Computed values

1. AgI₄Li₃ (Pc): MACE-MPA-0 (machine-learned potential) volume 35 Å³ per atom